Fe1 Ni1 O4 Zn1 (Imma)
functional: DFT-PBE
atomic volume: 10.1 A^3/atom

tetragonal PbTiO3 (P4mm)
functional: DFT-PBEsol
remark: doubtful
theoretical direct gap E$_{g}$,dir: 2.368 eV

Fe1 Te4 Ti1 (P2/m)
functional: DFT-PBEsol
remark: not the ground state
atomic volume: 23.8 A^3/atom

RuNbO4 (Cmmm)
functional: SevenNet-l3i5 (machine-learned potential)
enthalpy of formation: -1.76 eV/atom